First-principles data

When a top Al atom (originally bonded to 3 O and 3 F) carrying 1 hfac (the surface has 1 F fewer) on surface-fluorinated α-Al₂O₃(0001), 15.3 F nm⁻² (periodic surface cell, 1.37 nm² in area) is calculated with r2SCAN+rVV10 (remark: a state may be metastable), the q_Bader(Al) is 2.61 e, the total ligand charge from Bader analysis is -0.87 e, the Δz(Al), outward positive is 0.05 Å, the shortest surface bond of the Al atom is 1.76 Å and the Nb(Al–surface), remaining is 5.
We ran r2SCAN+rVV10 on a top Al atom (originally bonded to 4 F and 2 O) carrying 1 Br (the surface has 1 F fewer) on amorphous AlOF (in a rebuilt form of the surface, 1.39 nm² cell) (remark: one site of one small amorphous model) and found that its q_Bader(Al) is 2.59 e, its Δz(Al), outward positive is 0.01 Å, its shortest surface bond of the Al atom is 1.82 Å and its Nb(Al–surface), remaining is 5.